Computed values

## ScSbSeTe<sub>2</sub>, atomically thin sheet, +1% equibiaxial in-plane strain
GGA-PBEsol results
remark: without LO-TO splitting
highest phonon wavenumber at q = 0 (without LO–TO splitting): 246 cm⁻¹

## tetragonal ordered KI<sub>0.5</sub>Br<sub>0.5</sub> (space group P4/mmm)
PET-OMat-S (machine-learned potential) results
remark: without LO-TO splitting
highest phonon wavenumber at q = 0 (without LO–TO splitting): 120 cm⁻¹

## tetragonal ordered Mg<sub>0.5</sub>Hg<sub>0.5</sub>I<sub>2</sub> (space group P-4m2), (001) in-plane biaxial strain of -0.75%
PBE+D3(BJ) results
remark: without LO-TO splitting
highest phonon wavenumber at q = 0 (without LO–TO splitting): 304 cm⁻¹

## W3MoO12 (space group P4/mmm)
SevenNet-0 (machine-learned potential) results
remark: without LO-TO splitting
highest phonon wavenumber at q = 0 (without LO–TO splitting): 953 cm⁻¹